Calculated properties

compound & symmetry & theory & bulk modulus B_0 [GPa] \\
\hline
rhombohedral NaFeO2 (sodium ferrite) & R3 & DFT (r2SCAN) & 38 \\
monoclinic Na2BaMgI6 & P21 & DFT (r2SCAN) & 15 \\
cubic double perovskite barium yttrium niobate & - & DFT (r2SCAN) & 148 \\
tetragonal Li5Ba4B30 & P4/m & DFT (r2SCAN) & 147 \\
cubic ScCoPdIn & F-43m & DFT (r2SCAN) & 122 \\
orthorhombic Ti2RuO6 & Pmn21 & r2SCAN+U & 242 \\
cubic Ag2ZnIn & Fm-3m & r2SCAN+rVV10 & 97 \\
orthorhombic TiGe & Pnma & DFT (PBEsol) & 139 \\
tetragonal Be2CO4 & I-42d & DFT (r2SCAN) & 235 \\
orthorhombic BaMgSb2 & Pnma & r2SCAN+rVV10 & 37 \\
tetragonal Ni5CuSbSe2 & I-4m2 & DFT (r2SCAN) & 116 \\
tetragonal LiFe3PdGa3Al2 & P4/nmm & DFT (PBEsol) & 144 \\